Compound & Symmetry & Case & Functional & Remark & Result \\
\hline
the reaction Ta(NH2)F4* → Ta(HF)(NH)F3* on N-terminated ε-TaN(10-11) & - & - & optB88-vdW//rev-vdW-DF2 & this method puts whole depositions too far uphill & surface reaction energy ΔE, each adsorbate in its own cell 0.83 eV \\
first transition state in the aqueous cleavage of the Si-Si bond of Si(SiH3)(PH2)(OH)-SiH3 (a cluster model of silicon with phosphorus) by OH⁻ & - & 3 further explicit waters, etchant at 1 mol/L, associative path; at this point: Si-O forms & ωB97M-V/SMD//B3LYP-D4 & - & Wiberg bond order between the central Si and the leaving Si 0.94; IAO atomic charge at the Si centre 0.72 e; charge of the departing Si atom in the intrinsic atomic orbital basis 0.36 e; bond order (Wiberg) of the nascent Si–O bond 0.16 \\
InGaZnO$_4$ (amorphous, low density, 5.53 g/cm³) & - & O atom (bonded to 2 In and 1 Zn; 3.57 Å from the defect) at interstitial H (charge -1; as a hydroxyl; nearest metals Ga at 2.4 Å, In at 2.6 Å, In at 2.7 Å, Ga at 2.7 Å and Ga at 2.9 Å) & LAK on r2SCAN geometries & such values missed their lab check; a learned potential made the glass; metals trap two of the electrons, and in HSE06 such forms are almost never as stable as charge +1 & ¹⁷O NMR quadrupolar coupling parameter C_Q 2.67 MHz \\
aqueous cleavage of the Si-N bond of Si(NH2)3-NH2 (a cluster model of silicon nitride) by HO2⁻ (keeping its O-O bond) & - & 3 additional explicit H₂O, etchant at 1 mol L⁻¹, associative reaction path & B3LYP-D4/C-PCM & this method missed its lab check; ωB97M-V's Si-N barriers are far below those from measured etch rates & Gibbs energy change at 25 °C on going from the structure at the foot of the ωB97M-V barrier to the one at its top 54.3 kJ mol⁻¹ \\
LaNi$_2$Ge$_2$ & I4/mmm & DFT-r2SCAN optimised crystal structure & LAK & - & ballistic-limit conductance per cross-sectional area, current crossing the (001) plane 0.664 ×10¹⁵ S/m²; ballistic-limit conductance per cross-sectional area, current crossing the (100) plane 0.614 ×10¹⁵ S/m²; ballistic-limit conductance per cross-sectional area, current crossing the (110) plane 0.597 ×10¹⁵ S/m²; ballistic-limit conductance per cross-sectional area, current crossing the (101) plane 0.664 ×10¹⁵ S/m²; ballistic-limit conductance per cross-sectional area, current crossing the (111) plane 0.632 ×10¹⁵ S/m² \\
fluorosilicate glass (SiOF) with 7% F (modelled as Si36F8O68) & - & reaction Si-F + HCl → Si-Cl + HF of one molecule with one Si-F bond, at one 1.58 Å bond picked as typical, with the attacked Si bonded to F at 1.58, O at 1.60, O at 1.60 and O at 1.63 Å, and the leaving F to 1 Si & transition-state theory on r2SCAN+rVV10 & not checked against measurements; the glass is a bond-switching model; no tunnelling or back reaction & common logarithm of the preexponential factor A in s⁻¹ (T = 25 °C, zero-point contribution included) 12.9; log10 rate coefficient (s⁻¹, molecule already at the bond, 400 °C) -1.4; log₁₀ of the pseudo-first-order rate constant per bond in s⁻¹, in equilibrium with gas at 1 bar and 400 °C -6.4; common logarithm of the preexponential factor A in s⁻¹ (T = 400 °C, zero-point contribution included) 12.2; log10 rate coefficient (s⁻¹, molecule already at the bond, 900 °C) 4.2; log₁₀ of the pseudo-first-order rate constant per bond in s⁻¹, in equilibrium with gas at 1 bar and 900 °C -1.3 \\
a-Si$_3$N$_4$ with 4.3 NH$_2$/nm² and 4.3 NH/nm² & - & reaction NH2* + iPrOH → OiPr* + NH3 (iPrOH = isopropanol), in-plane cell area 1.16 nm², pressure of the gas 10 Pa & transition-state theory on rev-vdW-DF2//r2SCAN+rVV10 & this method missed its lab check on sticking probabilities; its edge-sharing tetrahedra may be unusually reactive; one patch of a glass that a learned potential made; the slab has a lower form; with estimated vibrations & log10(r$_{net}$ / s⁻¹) per site at 150 °C, competing reactions neglected -8.5; log10(r$_{net}$ / s⁻¹) per site at 250 °C, competing reactions neglected -7.1; log10(r$_{net}$ / s⁻¹) per site at 350 °C, competing reactions neglected -6.1; log10(r$_{net}$ / s⁻¹) per site at 450 °C, competing reactions neglected -5.3 \\
H$_3$O⁺-mediated Si–O bond hydrolysis in Si(OH)$_2$F–OSiH$_3$ (SiO$_2$ cluster model) in aqueous solution & - & 2 additional explicit H₂O, etchant at 1 mol L⁻¹, associative reaction path & LC-ωPBE-D3(BJ)/SMD//B3LYP-D4 & this method missed its lab check; probably too high, as the hydronium must stay beside the bond & free energy of activation ΔG$_{act}$ (25 °C, max. rise from reactants or any prior minimum) 81.8 kJ mol⁻¹; log10 of the Eyring rate constant per bond (s⁻¹) at 25 °C and 1 M etchant -1.5 \\
gas-phase reaction ZnMe(iBu) → ZnMe + iBu & - & - & PBE0-D3(BJ) & the same calculation in ωB97M-V missed its lab check & bond dissociation enthalpy (BDE) at 298 K 277.2 kJ mol⁻¹; reaction entropy at 298 K and 1 bar 167 J/(mol K) \\
gas-phase reaction In(allyl)3 → In(allyl)2 + allyl & - & - & ωB97M-V//PBE0-D3(BJ) & not checked against measurements & bond dissociation enthalpy (BDE) at 298 K 188.6 kJ mol⁻¹; Δ$_r$G (298 K, 1 bar) 135 kJ mol⁻¹; Δ$_r$G (500 K, 1 bar) 96 kJ mol⁻¹; Δ$_r$G (700 K, 1 bar) 57 kJ mol⁻¹ \\
decomposition of surface-bound CH$_2$OH to surface-bound HCHO and hydrogen adatom on Ru(0001) & - & - & harmonic transition-state theory on optB88-vdW//rev-vdW-DF2 & the same calculation in rev-vdW-DF2 missed its lab check on barriers & log10(k$_f$/s⁻¹) at 200 °C 7.3; log10(k$_f$/s⁻¹) at 300 °C 8.4; log10(k$_f$/s⁻¹) at 400 °C 9.1; log10 of the reverse rate constant in s⁻¹ at 300 °C, per site at unit coverages 3.3 \\
intermediate of the gas-phase reaction SiCl3(CH2CH2CH3) + Si(NH2)4 → SiCl2(NH2)(CH2CH2CH3) + SiCl(NH2)3 & - & singlet, whose only reacting bonds are the old Si-N and the new Si-N, off the path; second reactant: a molecular model of an amino group; surface modeled: silicon nitride & PW6B95-D3(BJ)//ωB97X-D3(BJ) & not checked against measurements & relative enthalpy at 298 K (vs. separated reactants) 1.0 kJ mol⁻¹ \\
alpha-As$_2$Te$_3$ & - & Sn atom occupying a Te lattice site (Sn$_{Te}$), 4i lattice site, nearest-neighbour shell of 3 As atoms, mean separation 2.80 Å & r2SCAN+rVV10 & - & distance between Sn and its nearest neighbor As in the 0 charge state 2.71 Å; Sn off-site displacement, q = 0 0.13 Å; distance between Sn and its nearest neighbor As in the -1 charge state 2.77 Å; Sn off-site displacement, q = -1 0.27 Å; distance between Sn and its nearest neighbor As in the -2 charge state 2.77 Å; Sn off-site displacement, q = -2 0.35 Å \\
tetragonal (P42/nmc) Hf$_{0.5}$Zr$_{0.5}$O$_2$ co-doped with Gd on 12.5% and Ge on 6.25% of the cation sites, with compensating vacancies on 3.12% of the O sites & - & stress-free, Hf$_{13}$Zr$_{13}$Gd$_4$Ge$_2$O$_{62}$ SQS supercell, one configuration & HSE06 on r2SCAN+rVV10 geometries & not checked against measurements; 4f levels left out & HOMO offset relative to the polar orthorhombic Pca2_1 phase, with levels aligned at the anions 0.05 eV; ΔE$_C$ relative to the polar Pca21 phase (aligned at the anions) 0.33 eV \\
MoI$_4$* on Si-terminated Mo$_3$Si(110) & - & - & rev-vdW-DF2 & - & minimum Mo(ads)-Mo(surf) bond distance 2.42 Å; minimum adsorbate–surface Mo–Si distance 2.56 Å; minimum adsorbate–surface I–Si distance 2.73 Å; minimum adsorbate–surface I–Mo distance 2.91 Å; length of the longest Mo-I bond within the adsorbed species 2.87 Å \\
the aqueous cleavage of the B-O bond of [BF3-OH]⁻ by HF with H3O⁺ & - & 3 further explicit waters, etchant at 1 mol/L, its parts already together, direct path with no adduct & ωB97M-V/C-PCM//B3LYP-D4 & this method missed its lab check & Gibbs free energy of the reactant complex relative to the separated reactants at 25 °C -8.6 kJ mol⁻¹; activation free energy with respect to the isolated reactants at 25 °C (B–O scission with B–F formation and H transfer) 55.0 kJ mol⁻¹; G(product complex) − G(separated reactants) at 25 °C -36.1 kJ mol⁻¹ \\